Calculated properties

| crystal | system | functional | remark | ¹⁷O QCC (C_Q) [MHz] |
|---|---|---|---|---|
| amorphous InGaZnO4 (cooled at 270 K/ps) | O atom (bonded to 1 In, 2 Ga and 1 Zn at 1.89 to 2.24 Å), defect-free, quenched sample 2 | HSE06 on r2SCAN geometries | such values missed their lab check; a learned potential made the glass | 1.74 |